DFT results

Q: What does SOGGA11 give for CaFeF₆ [R3̄] (remark: doubtful)?
A: The formation energy is -2.55 eV atom⁻¹.

Q: What does r2SCAN-L give for AuSn [Pm-3m] (remark: doubtful: it includes the strain energy of another functional's geometry)?
A: The energy per atom referenced to the P63/mmc structure is 154.6 meV per atom.

Task: estimate the PBEsol result for KBaSb [F4̄3m] (remark: without LO-TO splitting).
Answer: highest-frequency Γ mode without LO–TO splitting 118 cm-1

Task: estimate the HSE06 result for BaSr₃H₄As₄ [Imm2].
Answer: calculated energy gap 1.71 eV

Task: estimate the PBEsol result for BaAu₂P₄ [Fddd] ((010) biaxial strain, ε = +1%) (remark: without LO-TO splitting).
Answer: highest-frequency Γ mode without LO–TO splitting 441 cm-1

Task: estimate the MACE-MPA-0 (machine-learned potential) result for MnCoAs₄ [P2/m].
Answer: average volume per atom 15.8 Å³/atom

Q: What does PBEsol give for Ca₂BaTe₃ [P3̄m1] (remark: without LO-TO splitting)?
A: The highest-frequency Γ mode without LO–TO splitting is 209 cm-1.

Q: What does HSE06 give for BaMg2Pt [R3m] (remark: doubtful: it includes the strain energy of another functional's geometry)?
A: The formation energy is -0.55 eV atom⁻¹.